{"compound": "2H-VSe₂", "method": "DFT (LDA)", "remark": "doubtful: the smearing may have much effect on the result", "total magnetic moment per atom [μB per atom]": 0.19}
{"compound": "hexagonal hafnium manganese gallium antimonide (Hf₃Mn₃GaSb₂)", "space_group": "P6̄2m, No. 189", "method": "rev-vdW-DF2", "total magnetic moment per atom [μB per atom]": 0.82}
{"compound": "PuRu", "space_group": "Pm-3m", "method": "PBEsol+SOC", "remark": "doubtful", "total magnetic moment per atom [μB per atom]": 1.91}
{"compound": "alpha-Fe(110) slab", "system": "11.8 Å film", "method": "DFT (LDA)", "total magnetic moment per atom [μB per atom]": 2.10}
{"compound": "monoclinic vanadium palladium telluride (VPdTe₄)", "space_group": "Cm, No. 8", "method": "DFT-PBEsol", "total magnetic moment per atom [μB per atom]": 0.00}
{"compound": "EuH2", "space_group": "Pnma", "system": "(010) surface, 3.6 Å film", "method": "DFT-PBEsol", "total magnetic moment per atom [μB per atom]": 2.33}
{"compound": "tetragonal yttrium manganese germanide (YMn₂Ge₂)", "space_group": "I4/mmm, No. 139", "method": "DFT-PBEsol", "total magnetic moment per atom [μB per atom]": 0.76}
{"compound": "YbIr", "system": "(110) film, about 12 Å thick, with Co for the outermost Ir", "method": "DFT-PBEsol", "remark": "doubtful; 4f moments left out", "total magnetic moment per atom [μB per atom]": 0.33}
{"compound": "cubic RhCo₃ intermetallic", "space_group": "Pm3̄m, No. 221", "method": "DFT-r2SCAN", "total magnetic moment per atom [μB per atom]": 1.73}
{"compound": "cubic MgCe intermetallic", "space_group": "Pm3̄m, No. 221", "system": "(110) face, 16.0 Å film", "method": "DFT-PBEsol", "remark": "doubtful", "total magnetic moment per atom [μB per atom]": 0.47}
{"compound": "monoclinic Rb₂P₂MnS₆(010) slab", "space_group": "P2₁/c, No. 14", "system": "18.3 Å film", "method": "GAM", "total magnetic moment per atom [μB per atom]": 0.45}
{"compound": "FeIr5", "space_group": "Cm", "system": "(010) surface, 5.4 Å film", "method": "DFT (LDA)", "total magnetic moment per atom [μB per atom]": 0.53}
{"compound": "cesium thallium manganese chloride (Cs₂TlMnCl₆)", "system": "(110) film, about 8 Å thick (on the ordered crystal's own axes), with Br for the outermost Cl", "method": "DFT-PBEsol", "total magnetic moment per atom [μB per atom]": 0.40}
{"compound": "triclinic Fe₈Pt₆CoPd intermetallic", "space_group": "P1̄, No. 2", "method": "HSE12s", "total magnetic moment per atom [μB per atom]": 1.96}
{"compound": "Mn4SiGe3", "space_group": "R3", "method": "DFT-r2SCAN", "total magnetic moment per atom [μB per atom]": 1.13}
{"compound": "tetragonal neptunium osmium silicide (NpOs₂Si₂)", "space_group": "I4/mmm, No. 139", "system": "(100) face, 6.2 Å film", "method": "DFT-HSE06", "total magnetic moment per atom [μB per atom]": 0.81}
{"compound": "hexagonal Mn₄GaC₂As(112̄0) slab", "space_group": "P6̄m2, No. 187", "system": "5.8 Å film", "method": "DFT-PBEsol", "total magnetic moment per atom [μB per atom]": 0.98}
{"compound": "TiVGe", "space_group": "P4/nmm", "system": "(001) surface, 21.0 Å film", "method": "r2SCAN+D3(BJ)", "total magnetic moment per atom [μB per atom]": 0.18}
{"compound": "tetragonal ErPdAsP", "space_group": "P4/nmm, No. 129", "method": "DFT-r2SCAN", "total magnetic moment per atom [μB per atom]": 0.66}
{"compound": "Pd2Co2Ni2Ge3", "space_group": "Amm2", "method": "DFT-r2SCAN", "total magnetic moment per atom [μB per atom]": 0.28}
{"compound": "orthorhombic iron antimonide (Fe₅Sb₄)", "space_group": "Imm2, No. 44", "method": "r2SCAN+rVV10", "total magnetic moment per atom [μB per atom]": 1.32}
{"compound": "monoclinic Gd₂OS₂(110) slab", "space_group": "P2₁/c, No. 14", "system": "10.6 Å film", "method": "DFT-r2SCAN", "total magnetic moment per atom [μB per atom]": 2.80}
{"compound": "KFeMo2O8", "space_group": "P-3m1", "system": "(10-10) surface, 14.8 Å film", "method": "r2SCAN+rVV10", "total magnetic moment per atom [μB per atom]": 0.42}
{"compound": "hexagonal zirconium chromium aluminum carbide (ZrCrAlC)", "space_group": "P6̄m2, No. 187", "method": "BLYP", "total magnetic moment per atom [μB per atom]": 0.35}